## Cs2MgSiTe4 (space group No. 121), (110) surface plane
r2SCAN+rVV10 results
IE (semilocal DFT): 3.23 eV
electron affinity χ from a semilocal functional: 1.42 eV

## Y2NiSi3 (space group Fddd)
r2SCAN meta-GGA results
average volume per atom: 18.5 Å³/atom

## Ge3O16Zr5 (space group No. 5), (021) surface plane
r2SCAN meta-GGA results
surface formation energy: 1.27 J/m²

## Na6S5Se (space group No. 157)
G0W0 with the Bethe-Salpeter equation (from r2SCAN) results
remark: estimated for the indirect exciton, with the direct one at 2.96 eV
calculated optical bandgap at the G0W0/BSE level: 2.04 eV

## Cl15Li31MnO8Se (space group No. 6)
r2SCAN meta-GGA results
average volume per atom: 13.5 Å³/atom

## Ge2ScSe6V (space group No. 22)
r2SCAN+rVV10 results
energy advantage of parallel spin alignment over the best alternative arrangement: -27 meV per magnetic atom

## CoScCrO4 (space group Imma)
r2SCAN meta-GGA results
site magnetic moment (max.): 2.42 Bohr magnetons
saturation magnetic polarisation J_s: 0.00 T
energy advantage of parallel spin alignment over the best alternative arrangement: -65 meV per magnetic atom

## BGe6In8O28P (space group No. 1), (10-1) surface plane
r2SCAN meta-GGA results
remark: may be polar
surface formation energy: 1.14 J/m²

## rubidium palladium iodide (Rb8PdI6) (space group No. 221)
r2SCAN+rVV10 results
calculated band gap E_g: 0.89 eV

## CuInP4Si2 (space group No. 121)
HSE06+D3 results
average volume per atom: 18.9 Å³/atom

## CuPd(HCO3)(NO3)3 (space group P21)
r2SCAN+U+rVV10 results
average volume per atom: 12.4 Å³/atom

## RhGaAl2 (space group P63/mmc), (10-10) surface
r2SCAN meta-GGA results
surface formation energy: 1.03 J/m²